{"compound": "PbSrBa₂O", "space_group": "P4/mmm, No. 123", "method": "GGA-PBE", "remark": "without LO-TO splitting", "top optical phonon [cm⁻¹]": 189}
{"compound": "Mg3ZnO4", "space_group": "P-43m", "system": "-1.5% biaxial strain in the (001) plane, other dimensions held", "method": "GGA-PBE", "remark": "without LO-TO splitting", "top optical phonon [cm⁻¹]": 540}